According to DFT-r2SCAN, a Ge-for-Si substitution next to a C-for-Si substitution in β-Si₃N₄ in P6₃/m, no. 176 (defect charge of 0) (remark: such values missed their lab check) has an initial-state N 1s core-level binding energy shift relative to the pristine crystal for an atom 3.1 Å from the defect center of 0.15 eV, an initial-state EB(defective) − EB(pristine) for Si 2p, averaged over 2 atoms 3.2 Å from the defect center of 0.11 eV, an initial-state EB(defective) − EB(pristine) for Si 2p, averaged over 2 atoms 3.3 Å from the defect center of -0.12 eV, an initial-state N 1s core-level binding energy shift relative to the pristine crystal for an atom 3.6 Å from the defect center of -0.18 eV and an initial-state EB(defective) − EB(pristine) for Si 2p, averaged over 2 atoms 4.2 Å from the defect center of 0.08 eV.